Computed values

Formula, Symmetry, Case, Theory, Remark, Result
ordered Ba0.5Sr0.5Si2, I-4m2, "(100) facet, film thickness 9.0 Å", GGA-PBEsol, -, density of states within about 0.2 eV of the Fermi energy 0.392 states/eV per atom
Ta2NbGe6, C222, "(001) facet, film thickness 20.4 Å", GGA-PBEsol, -, density of states within about 0.2 eV of the Fermi energy 0.578 states/eV per atom
CoAg, R-3m, "(10-10) facet, film thickness 4.7 Å", GGA-PBE, -, density of states within about 0.2 eV of the Fermi energy 1.405 states/eV per atom; spin polarization near EF -78.16 %; maximum local spin moment 1.879 μB
NbV2Si6, C222, "(001) facet, film thickness 12.9 Å", GGA-PBE, -, density of states within about 0.2 eV of the Fermi energy 0.660 states/eV per atom
GaAl2, I4/mmm, "(001) facet, film thickness 17.6 Å", SCAN, -, density of states within about 0.2 eV of the Fermi energy 0.382 states/eV per atom
Cr3Si (trichromium silicide), Fm-3m, -, GGA-PBEsol, -, density of states within about 0.2 eV of the Fermi energy 0.844 states/eV per atom; ⟨vF⟩ 2.963 10⁵ m/s; spin polarization near EF -2.30 %; maximum local spin moment 0.631 μB
BaHgPb, C2/m, -, r2SCAN+rVV10, doubtful, density of states within about 0.2 eV of the Fermi energy 0.183 states/eV per atom
ordered Ta0.5Nb0.5N, P-6m2, -, GGA-PBE, -, density of states within about 0.2 eV of the Fermi energy 0.194 states/eV per atom; ⟨vF⟩ 4.283 10⁵ m/s; polycrystalline shear modulus in the Voigt-Reuss-Hill approximation 211.8 GPa; Young's modulus (Voigt–Reuss–Hill average) 523.2 GPa; elastic stiffness constant C11 620.1 GPa; elastic stiffness constant C12 208.2 GPa
NiTe2 (nickel ditelluride), -, "(10-10) slab, approx. thickness 10 Å, P instead of the outermost Te", GGA-PBE, -, density of states within about 0.2 eV of the Fermi energy 0.497 states/eV per atom
NbMo2, P-3m1, "(10-10) facet, film thickness 7.7 Å", r²SCAN, -, density of states within about 0.2 eV of the Fermi energy 0.776 states/eV per atom
L21 TiRu2Al, -, "(110) facet, film thickness 4.3 Å", r2SCAN+SOC, -, density of states within about 0.2 eV of the Fermi energy 1.003 states/eV per atom
AgAuCuSn, P3m1, "(11-20) facet, film thickness 6.3 Å", GGA-PBEsol, "doubtful: the k-mesh, or the interpolation on it, may be too coarse", density of states within about 0.2 eV of the Fermi energy 0.351 states/eV per atom
SiC (silicon carbide), P6_3/mmc, "(10-10) facet, film thickness 12.5 Å", PBE+D3(BJ), -, density of states within about 0.2 eV of the Fermi energy 0.377 states/eV per atom
Ni, -, "(110) film, about 9 Å thick, with Co for the outermost Ni", GGA-PBEsol, -, density of states within about 0.2 eV of the Fermi energy 1.514 states/eV per atom; spin polarization near EF -77.59 %; maximum local spin moment 1.951 μB
RuCoSi2, P2_1, -, GGA-PBEsol, -, density of states within about 0.2 eV of the Fermi energy 0.562 states/eV per atom; spin polarization near EF -13.85 %; maximum local spin moment 0.603 μB
HgSnN2, P3m1, "(11-20) surface, 3.5 Å film", GGA-PBEsol, doubtful, density of states within about 0.2 eV of the Fermi energy 0.160 states/eV per atom
WMo2, P-3m1, "(10-10) facet, film thickness 15.4 Å", LDA, -, density of states within about 0.2 eV of the Fermi energy 0.636 states/eV per atom
Ga2AsBi, R3m, -, LDA, -, density of states within about 0.2 eV of the Fermi energy 0.113 states/eV per atom
Heusler Co2FeGe, -, "(110) facet, film thickness 8.0 Å", revPBE, -, density of states within about 0.2 eV of the Fermi energy 0.533 states/eV per atom; spin polarization near EF -19.99 %; maximum local spin moment 2.909 μB
CaFe2PAs, I4mm, "(100) facet, film thickness 7.7 Å", LDA, doubtful, density of states within about 0.2 eV of the Fermi energy 0.881 states/eV per atom
MnSb (manganese antimonide), -, "(11-20) slab, approx. thickness 8 Å, Ni instead of the outermost Mn", GGA-PBEsol, -, density of states within about 0.2 eV of the Fermi energy 0.772 states/eV per atom; spin polarization near EF -5.49 %; maximum local spin moment 2.517 μB
PtNiSi2, P4mm, "(110) facet, film thickness 6.9 Å", LDA, -, density of states within about 0.2 eV of the Fermi energy 0.257 states/eV per atom
HfPtSe3Te, Pm, "ultrathin sheet, 1 layer thick", GGA-PBEsol, doubtful, density of states within about 0.2 eV of the Fermi energy 0.160 states/eV per atom
Fe2PtNi, Pmmm, "(110) facet, film thickness 6.3 Å", LDA, -, density of states within about 0.2 eV of the Fermi energy 0.974 states/eV per atom; spin polarization near EF -56.85 %; maximum local spin moment 2.755 μB
CdSnAs2 (cadmium tin arsenide), R-3m, "(11-20) facet, film thickness 6.0 Å", LDA, -, density of states within about 0.2 eV of the Fermi energy 0.780 states/eV per atom
Ti2CoCuSb2, R3m, "(11-20) surface, 8.4 Å film", GGA-PBEsol, -, density of states within about 0.2 eV of the Fermi energy 0.656 states/eV per atom
HfTiN, Cmmm, -, AM05, -, density of states within about 0.2 eV of the Fermi energy 0.453 states/eV per atom
TiGeSi, -, "(001) slab, roughly 9 angstroms thick, using the ordered phase's crystallographic axes, outermost germanium atoms replaced by palladium", GGA-PBE, -, density of states within about 0.2 eV of the Fermi energy 0.652 states/eV per atom
TiCo2Hg, Fm-3m, "(110) facet, film thickness 6.4 Å", RPBE, -, density of states within about 0.2 eV of the Fermi energy 0.840 states/eV per atom
ordered CaSn0.5Ge0.5, Amm2, "(010) facet, film thickness 9.4 Å", GGA-PBE, -, density of states within about 0.2 eV of the Fermi energy 0.653 states/eV per atom
Rh, -, "(111) film, about 11 Å thick, with Ir for the outermost Rh", LDA, -, density of states within about 0.2 eV of the Fermi energy 1.316 states/eV per atom
B2 HfRu, Pm-3m, "(110) facet, film thickness 9.1 Å", PW91+SOC, -, density of states within about 0.2 eV of the Fermi energy 0.615 states/eV per atom